First-principles data

When a (10-10) slab of Ti5BSb3 (#193) is calculated with DFT-r2SCAN, the surface energy γ is 1.14 J m⁻².

We ran DFT-r2SCAN on a (010) slab of Co2Ge3 (#15) and found that its surface energy γ is 1.09 J m⁻².

We ran r2SCAN+rVV10 on a (01-11) slab of Ac3SnSe2 (#164) and found that its surface energy γ is 0.89 J m⁻².

When the (211) surface of tetragonal SrSnO3 (I4/mcm) is calculated with DFT-r2SCAN, the surface energy γ is 1.44 J m⁻².

We ran DFT-r2SCAN on a (10-11) slab of HfSn2 (#180) and found that its surface energy γ is 1.11 J m⁻².

We ran DFT-r2SCAN on a (02-21) slab of Fe7Pt6 (#166) and found that its surface energy γ is 1.92 J m⁻².

We ran DFT-r2SCAN on a (110) slab of BaTi2O5 (#62) and found that its surface energy γ is 0.83 J m⁻².

When a (102) slab of Cd3BeSe4 (#121) is calculated with DFT-r2SCAN, the surface energy γ is 0.38 J m⁻².